| formula | system | method | remark | result |
|---|---|---|---|---|
| interstitial F in amorphous In-Ga-Zn oxide (In:Ga:Zn = 1:2:1) | charge -1, as a fluoride ion, with F bonded to Zn at 2.05 Å, Zn at 2.14 Å, In at 2.38 Å | DFT (r2SCAN) | a learned potential made the glass | wavenumber of the highest harmonic normal mode of the defect in a frozen host 320 cm^-1; net atomic charge of that F from Bader analysis -0.80 e |
| Cl interstitial in amorphous In-Ga-Zn-O (In:Ga:Zn = 2:3:1) | charge -1, as a chloride ion, with Cl bonded to In at 2.62 Å, Ga at 2.66 Å, In at 2.69 Å, In at 2.72 Å | DFT (r2SCAN) | a learned potential made the glass | wavenumber of the highest harmonic normal mode of the defect in a frozen host 252 cm^-1; net atomic charge of that Cl from Bader analysis -0.68 e |
| F_O in amorphous Ga-Zn oxide (Ga:Zn = 5:1) | q = +1, fluoride, d(F–Ga) = 1.94 Å, 1.95 Å, 2.32 Å | DFT (r2SCAN) | a learned potential made the glass | wavenumber of the highest harmonic normal mode of the defect in a frozen host 407 cm^-1; net atomic charge of that F from Bader analysis -0.78 e |
| fluorine interstitial defect in a-In-Zn-O, In/Zn = 1/2 | charge -1, as a fluoride ion, with F bonded to Zn at 2.08 Å, Zn at 2.26 Å, Zn at 2.29 Å, Zn at 2.31 Å | DFT (r2SCAN) | a learned potential made the glass | wavenumber of the highest harmonic normal mode of the defect in a frozen host 294 cm^-1; net atomic charge of that F from Bader analysis -0.80 e |
| interstitial O in amorphous Ga2O3 | charge -2, as an oxide ion, with O bonded to Ga at 1.91 Å, Ga at 1.93 Å, Ga at 1.96 Å | DFT (r2SCAN) | a learned potential made the glass | wavenumber of the highest harmonic normal mode of the defect in a frozen host 602 cm^-1; net atomic charge of that O from Bader analysis -1.31 e |
| fluorine interstitial defect in a-In-Ga-O, In/Ga = 1/5 | charge state -1, fluoride ion, bond lengths F–Ga 1.95 Å and F–In 2.30 Å | DFT (r2SCAN) | a learned potential made the glass | wavenumber of the highest harmonic normal mode of the defect in a frozen host 368 cm^-1; net atomic charge of that F from Bader analysis -0.81 e |
| one added water molecule (whole or as two hydroxyls) in amorphous In-Ga oxide (In:Ga = 1:1) | charge 0, as two hydroxyls, with O bonded to In at 2.13 Å, In at 2.21 Å, and O bonded to In at 2.13 Å, In at 2.14 Å | DFT (r2SCAN) | a learned potential made the glass | wavenumber of the highest harmonic normal mode of the defect in a frozen host 3647 cm^-1; mean Bader atomic charge QB of the specified O atoms -1.27 e |
| fluorine interstitial defect in a-Ga-Zn-O, Ga/Zn = 1/5 | fluoride-type F with two Zn nearest neighbors (2.03, 2.05 Å), defect in the -1 state | DFT (r2SCAN) | a learned potential made the glass | wavenumber of the highest harmonic normal mode of the defect in a frozen host 352 cm^-1; net atomic charge of that F from Bader analysis -0.80 e |